DFT results

Compound, Space group, Theory, Remark, "E_mix (ref. Cr3IrN and Fe3IrN, both Pm-3m) [meV atom⁻¹]"
CrFe5Ir2N2, No. 139, PBEsol, doubtful: the cell and its end members may not have kept one structure, -18.30